DFT results

When neutral Nb(i) in NbP (I41md, no. 109) (36-atom cell, P-rich) is calculated with optB86b-vdW (remark: doubtful: it includes the strain energy of another functional's geometry), the E_form is 8.31 eV. We ran r2SCAN on neutral Sr(Al) in Al2SrSi2 (P-3m1, no. 164) (45-atom cell, from the pure elements) (remark: doubtful: it includes the strain energy of another functional's geometry) and found that its E_form is 1.81 eV. We ran r²SCAN+rVV10 on neutral v(P) in ordered AlP0.5As0.5 (R3m, no. 160) (under +1.2% of biaxial strain in the (0001) plane ({111} on the underlying cubic axes), 28-atom cell, from the pure elements) (remark: doubtful: it includes the strain energy of another functional's geometry) and found that its E_form is 4.86 eV. When a neutral Ga vacancy (site 2 of 6) in Ga6PAs3Sb2 (P3m1) (36-atom cell, from the pure elements) is calculated with PET-OMat-S (machine-learned potential), the E_form is 1.41 eV. When neutral v(Sc) in InScO3 (R-3, no. 148) (40-atom cell, from the pure elements) is calculated with r2SCAN, the E_form is 14.24 eV. When neutral W(Nb) in W2Nb (I4/mmm, no. 139) (under -1.6% of biaxial strain in the (001) plane, 27-atom cell, Nb-rich) is calculated with PBE, the E_form is 0.13 eV. When neutral Ge(i) in ordered Ge0.75Si0.25 (R3m, no. 160) (28-atom cell, Ge-rich) is calculated with PET-MAD-S 1.6 (machine-learned potential), the E_form is 4.09 eV. We ran PBE+D3 on neutral v(Sb) in zinc blende InSb (32-atom cell, Sb-rich) (remark: doubtful: it includes the strain energy of another functional's geometry) and found that its E_form is 2.41 eV. When neutral Te(S) in GaCuSTe (R3m, no. 160) (28-atom cell, from the pure elements) is calculated with SevenNet-0 (machine-learned potential), the E_form is 0.34 eV. When a neutral Pb vacancy in Pb2ZrTiO6 (Amm2) (30-atom cell, from the pure elements) is calculated with SevenNet-0+D3(BJ) (machine-learned potential), the E_form is 4.14 eV. When neutral Va(Si) (next to 2 Mo, 5 Si, 2 V and 1 W) in Mo2WVSi8 (I-4m2, no. 119) (24-atom cell, from the pure elements) is calculated with r2SCAN (remark: doubtful: it includes the strain energy of another functional's geometry), the E_form is 3.05 eV. We ran SCAN on neutral v(O) (site 3 of 3) in ordered Ge0.75Si0.25O2 (Immm, no. 71) (36-atom cell, from the pure elements) (remark: doubtful: it includes the strain energy of another functional's geometry) and found that its E_form is 5.07 eV. We ran PET-MAD-S 1.6 (machine-learned potential) on neutral Hf(Ta) (site 1 of 3) in Ta3ZrHf2N6 (P3m1, no. 156) (48-atom cell, from the pure elements) and found that its E_form is -1.16 eV. We ran PET-OMat-S (machine-learned potential) on neutral Te(Se) (3-fold site) in a sheet of ScSb3Se2Te4 (20-atom cell, from the pure elements) and found that its E_form is 0.52 eV. We ran PBEsol on neutral C(Ge) (site 1 of 5) in SnSi5Ge5C (Pm, no. 6) (24-atom cell, from the pure elements) and found that its E_form is 2.09 eV. We ran PET-OMat-S (machine-learned potential) on neutral v(Se) (site 1 of 2) in ordered PbSe0.8Te0.2 (C2/m, no. 12) (30-atom cell, from the pure elements) and found that its E_form is 2.10 eV. When neutral O(i) in In2O3 (Pbca, no. 61) (40-atom cell, O-rich) is calculated with MACE-MPA-0 (machine-learned potential), the E_form is 1.53 eV. We ran SCAN on neutral v(Ge) (4-fold site) in gamma-Ge3N4 (Fd-3m, no. 227) (28-atom cell, N-rich) (remark: doubtful: it includes the strain energy of another functional's geometry) and found that its E_form is 8.22 eV. We ran MACE-MPA-0 (machine-learned potential) on neutral C(i) in rock salt ScS (32-atom cell, S-rich) and found that its E_form is 2.98 eV. We ran SevenNet-l3i5 (machine-learned potential) on neutral O(i) in Cu4YLi (F-43m, no. 216) (24-atom cell, from the pure elements) and found that its E_form is -3.17 eV. We ran revTPSS on a neutral Li interstitial in Sn6GeSi5 (P1) (24-atom cell, from the pure elements) (remark: doubtful: it includes the strain energy of another functional's geometry) and found that its E_form is -0.35 eV. When neutral v(Al) in CuAl2 (P-3m1, no. 164) (27-atom cell, Cu-rich) is calculated with PBEsol (remark: doubtful), the E_form is 1.23 eV. When a neutral C interstitial in rock-salt ZrN (Fm-3m) (32-atom cell, Zr-rich) is calculated with PBE, the E_form is 4.11 eV. When a neutral Cl vacancy (5-fold site) in Na6MnCl8 (Fm-3m) (30-atom cell, from the pure elements) is calculated with r²SCAN+rVV10, the E_form is 4.74 eV.